Crystal; Space group; Method; Result
Cu2HfTe2Se; No. 12; r2SCAN+SOC; "valence spin splitting 0.00 meV; valence spin splitting coefficient α 0.00 eV Å; conduction spin splitting 0.00 meV; conduction spin splitting coefficient α 0.00 eV Å"
Rb2NaGaO3; No. 12; r2SCAN+SOC; "valence spin splitting 0.00 meV; valence spin splitting coefficient α 0.00 eV Å; conduction spin splitting 0.00 meV; conduction spin splitting coefficient α 0.00 eV Å"
Cs2Sc2HfS6; No. 12; r2SCAN+SOC; "valence spin splitting 0.00 meV; valence spin splitting coefficient α 0.00 eV Å; conduction spin splitting 0.00 meV; conduction spin splitting coefficient α 0.00 eV Å"
Rb2TlBiO4; No. 82; r2SCAN+SOC; "valence spin splitting 0.00 meV; valence spin splitting coefficient α 0.08 eV Å; conduction spin splitting 290 meV"
CaIn2Se4; Cmcm; r2SCAN+SOC; "valence spin splitting 0.00 meV; valence spin splitting coefficient α 0.00 eV Å; conduction spin splitting 0.00 meV; conduction spin splitting coefficient α 0.00 eV Å"
CaCuScTe2S; No. 63; r2SCAN+SOC; "valence spin splitting 0.00 meV; valence spin splitting coefficient α 0.00 eV Å; conduction spin splitting 0.00 meV; conduction spin splitting coefficient α 0.00 eV Å"
Cs2Po; No. 225; r2SCAN+SOC; "valence spin splitting 0.00 meV; valence spin splitting coefficient α 0.00 eV Å; conduction spin splitting 0.00 meV; conduction spin splitting coefficient α 0.00 eV Å"
C11H21NO4; P21; r2SCAN+SOC; "valence spin splitting 1 meV; conduction spin splitting 0.00 meV"
NaYF4 (sodium yttrium fluoride); No. 123; r2SCAN+SOC; "valence spin splitting 0.00 meV; valence spin splitting coefficient α 0.00 eV Å; conduction spin splitting 0.00 meV; conduction spin splitting coefficient α 0.00 eV Å"
Na2LiInF6; P21/c; r2SCAN+SOC; "valence spin splitting 0.00 meV; valence spin splitting coefficient α 0.00 eV Å; conduction spin splitting 0.00 meV; conduction spin splitting coefficient α 0.00 eV Å"
Sr2BiF; Cmce; r2SCAN+SOC; "valence spin splitting 0.00 meV; valence spin splitting coefficient α 0.00 eV Å; conduction spin splitting 0.00 meV; conduction spin splitting coefficient α 0.00 eV Å"
Rb4PoSe; No. 123; r2SCAN+SOC; "valence spin splitting 0.00 meV; valence spin splitting coefficient α 0.00 eV Å; conduction spin splitting 0.00 meV; conduction spin splitting coefficient α 0.00 eV Å"
K3Mg2PaSe6; No. 12; r2SCAN+SOC; "valence spin splitting 0.00 meV; valence spin splitting coefficient α 0.00 eV Å; conduction spin splitting 0.00 meV; conduction spin splitting coefficient α 0.00 eV Å"
NiSi3P4; No. 121; r2SCAN+SOC; "valence spin splitting 0.00 meV; conduction spin splitting 2 meV; conduction spin splitting coefficient α 0.16 eV Å"
La4N2Se2S; No. 12; r2SCAN+SOC; "valence spin splitting 0.00 meV; valence spin splitting coefficient α 0.00 eV Å; conduction spin splitting 0.00 meV; conduction spin splitting coefficient α 0.00 eV Å"
RbPH2Cl8; No. 2; r2SCAN+SOC; "valence spin splitting 0.00 meV; valence spin splitting coefficient α 0.00 eV Å; conduction spin splitting 0.00 meV; conduction spin splitting coefficient α 0.00 eV Å"
C4H12O3P2; No. 15; r2SCAN+SOC; "valence spin splitting 0.00 meV; valence spin splitting coefficient α 0.00 eV Å; conduction spin splitting 0.00 meV; conduction spin splitting coefficient α 0.00 eV Å"
Rb4OSe; No. 70; r2SCAN+SOC; "valence spin splitting 0.00 meV; valence spin splitting coefficient α 0.00 eV Å; conduction spin splitting 0.00 meV; conduction spin splitting coefficient α 0.00 eV Å"
Rb2Mo(O2)4; P21/c; r2SCAN+SOC; "valence spin splitting 0.00 meV; valence spin splitting coefficient α 0.00 eV Å; conduction spin splitting 0.00 meV; conduction spin splitting coefficient α 0.00 eV Å"
C2H6F3NOSi; P21/c; r2SCAN+SOC; "valence spin splitting 0.00 meV; valence spin splitting coefficient α 0.00 eV Å; conduction spin splitting 0.00 meV; conduction spin splitting coefficient α 0.00 eV Å"
Cs2CeAc2S6; C2/m; r2SCAN+SOC; "valence spin splitting 0.00 meV; valence spin splitting coefficient α 0.00 eV Å; conduction spin splitting 0.00 meV; conduction spin splitting coefficient α 0.00 eV Å"
K2MgHfSe4; No. 10; r2SCAN+SOC; "valence spin splitting 0.00 meV; valence spin splitting coefficient α 0.00 eV Å; conduction spin splitting 0.00 meV; conduction spin splitting coefficient α 0.00 eV Å"
HfTiSi2O8; I-4m2; r2SCAN+SOC; "valence spin splitting 0.00 meV; conduction spin splitting 0.00 meV"
CaZr4(PO4)6 (calcium zirconium phosphate); No. 148; r2SCAN+SOC; "valence spin splitting 0.00 meV; valence spin splitting coefficient α 0.00 eV Å; conduction spin splitting 0.00 meV; conduction spin splitting coefficient α 0.00 eV Å"
C7H11N3O; No. 11; r2SCAN+SOC; "valence spin splitting 0.00 meV; valence spin splitting coefficient α 0.00 eV Å; conduction spin splitting 0.00 meV; conduction spin splitting coefficient α 0.00 eV Å"
K4OI2; No. 139; r2SCAN+SOC; "valence spin splitting 0.00 meV; valence spin splitting coefficient α 0.00 eV Å; conduction spin splitting 0.00 meV; conduction spin splitting coefficient α 0.00 eV Å"
Na2TlSn2Cl7; No. 44; r2SCAN+SOC; "valence spin splitting 10 meV; valence spin splitting coefficient α 0.44 eV Å; conduction spin splitting 82 meV"
NaBi2PaS6; R3; r2SCAN+SOC; "valence spin splitting 13 meV; valence spin splitting coefficient α 0.26 eV Å; conduction spin splitting 270 meV; conduction spin splitting coefficient α 1.3 eV Å"
Ba3GeO; No. 140; r2SCAN+SOC; "valence spin splitting 0.00 meV; valence spin splitting coefficient α 0.00 eV Å; conduction spin splitting 0.00 meV; conduction spin splitting coefficient α 0.00 eV Å"
Na5AgBr6; No. 12; r2SCAN+SOC; "valence spin splitting 0.00 meV; valence spin splitting coefficient α 0.00 eV Å; conduction spin splitting 0.00 meV; conduction spin splitting coefficient α 0.00 eV Å"
KTl2ZnF5; No. 71; r2SCAN+SOC; "valence spin splitting 0.00 meV; valence spin splitting coefficient α 0.00 eV Å; conduction spin splitting 0.00 meV; conduction spin splitting coefficient α 0.00 eV Å"
BaAgScSeS2; Cmcm; r2SCAN+SOC; "valence spin splitting 0.00 meV; valence spin splitting coefficient α 0.00 eV Å; conduction spin splitting 0.00 meV; conduction spin splitting coefficient α 0.00 eV Å"